DFT results

Formula  Space group  System  Functional  Result  measured
NiCoO₃  #148  -  r2SCAN+U  average volume per atom 9.2 Å3/atom  -
skutterudite NiSb₃  -  -  DFT-r2SCAN  net magnetic moment μ 0.00 μB/atom  -
Ba₄Cr₃Ni₅As₈  #5  -  DFT-r2SCAN  D_calc 6.38 g/cc; energy relative to competing phases -9 meV/atom; cohesive energy per atom 3.99 eV/atom; total density of states (TDOS) at EF 0.36 per eV per atom  -
NaNbSe2  P63/mmc  -  HSE06+D3  calculated Eg^dir 1.74 eV; D_calc 6.02 g/cc; energy relative to competing phases 15 meV/atom  -
K₉Pb  #164  NM calculation  DFT-r2SCAN  calculated band-gap energy 0.00 eV  -
chalcopyrite CuAlSe2  I-42d  -  DFT-PBE  net magnetic moment μ 0.00 μB/atom  -
RhSeCl  #186  -  TASK  calculated offset of the lowest direct gap above the band gap from the TASK meta-GGA 0.25 eV  -
La₂TeI₄  #11  -  r2SCAN+D4  average volume per atom 40.5 Å3/atom  -
Li₂Be(CO₃)₂  #1  -  DFT-HSE06  calculated band-gap energy 7.14 eV  -
YGa  Pnma  -  DFT-r2SCAN  calculated band-gap energy 0.00 eV  -
Lu3Y2AgAu4  R-3m  -  DFT-r2SCAN  calculated band-gap energy 0.00 eV  -
V₂CN  #194  -  DFT-r2SCAN  ΔEf -0.86 eV/atom  -
CaMg₂Pt  #62  -  DFT-r2SCAN  D_calc 5.29 g/cc; energy relative to competing phases -13 meV/atom; cohesive energy per atom 3.48 eV/atom; total density of states (TDOS) at EF 0.52 per eV per atom  -
NaTl₂CrCl₆  #164  -  r2SCAN+U  ΔEf -1.48 eV/atom  -
CaY₂I₆  #149  -  r2SCAN+rVV10  ΔEf -1.53 eV/atom  -
PdSeO3  P21/m  -  r2SCAN+rVV10  ΔEf -0.70 eV/atom  -
NiAs-type MnSe  #194  transition: Néel  r2SCAN linear response  Curie-Weiss temperature from linear response -766 K; spin-wave bandwidth (linear response) 71 meV; spin-wave speed c from linear-response exchange parameters 32.6 km/s  MnSe (α, Fm-3m): Curie-Weiss temperature -361 K (magnetic susceptibility)
TaBe2B6  P63/mmc  -  DFT-r2SCAN  D_calc 5.98 g/cc; cohesive energy per atom 5.96 eV/atom; total density of states (TDOS) at EF 0.17 per eV per atom  -
FeRu2O6  P42/mnm  -  DFT-r2SCAN  ΔEf -1.29 eV/atom  -
Er2O2(SO4)  I-42m  -  DFT-r2SCAN  D_calc 6.97 g/cc; energy relative to competing phases 58 meV/atom  -
NaAgO₂  #12  -  r2SCAN+rVV10  ΔEf -0.82 eV/atom  -
SiPH₄I₃  #1  -  r2SCAN+D4  calculated band-gap energy 0.63 eV  -
LiCaAgC₄  #5  -  DFT-HSE06  calculated band-gap energy 4.08 eV  -
CPNF₂  #11  -  r2SCAN+rVV10  ΔEf -0.97 eV/atom  -